Calculated properties

| Compound | Symmetry | Functional | Remark | ΔEf [eV per atom] |
|---|---|---|---|---|
| PbSeTe2Zn2 | Cm | MS2 | doubtful: it includes the strain energy of another functional's geometry | -0.34 |
| AlAsGa4Sb4 | I-4m2 | MS0 | - | -0.18 |